First-principles data

orthorhombic CsCF5 (#38); hybrid DFT (HSE06); computed smallest valence-to-conduction band separation at the same k-point 6.72 eV; computed band gap with SOC 6.23 eV
orthorhombic Tl2NpF6 (#63); hybrid DFT (HSE06); computed smallest valence-to-conduction band separation at the same k-point 3.80 eV
orthorhombic Ba3MgGe2 (#72); hybrid DFT (HSE06); computed smallest valence-to-conduction band separation at the same k-point 0.45 eV; computed band gap with SOC 0.45 eV; computed lowest direct bandgap including spin-orbit interaction 0.45 eV
ReBrCl3 (C2/m); hybrid DFT (HSE06); computed smallest valence-to-conduction band separation at the same k-point 2.39 eV
triclinic (H3O)BF4 (#2); hybrid DFT (HSE06); computed smallest valence-to-conduction band separation at the same k-point 10.46 eV; computed band gap with SOC 10.40 eV
AgScSnS3 (Pnma); DFT (r2SCAN); computed smallest valence-to-conduction band separation at the same k-point 1.53 eV; computed band gap with SOC 1.21 eV
AcBeZrN3 (P21/m); hybrid DFT (HSE06); computed smallest valence-to-conduction band separation at the same k-point 1.35 eV; computed band gap with SOC 1.25 eV; computed lowest direct bandgap including spin-orbit interaction 1.25 eV
orthorhombic La3InSe6 (#36); hybrid DFT (HSE06); computed smallest valence-to-conduction band separation at the same k-point 2.65 eV; computed band gap with SOC 2.48 eV